Simulation summary

1. interstitial Zn near the interface of amorphous SiO2 on amorphous InGaZnO4 (model 2), d = 0.7 Å from interface 1 into a-SiO2, bonding: 4 O (q = +2), 4 O (q = 0): HSE06 (remark: one site in one model; one charge is only metastable; includes a wider rearrangement of the stack; this method missed its lab check) transition level above valence band of amorphous InGaZnO4 (+2/+1) 3.38 eV, transition level below conduction band of amorphous InGaZnO4 (+2/+1) -0.76 eV, transition level above valence band of amorphous SiO2 (+2/+1) 4.81 eV, transition level below conduction band of amorphous SiO2 (+2/+1) 2.66 eV, transition level above valence band of amorphous InGaZnO4 (+2/0) 2.69 eV, transition level below conduction band of amorphous InGaZnO4 (+2/0) -0.07 eV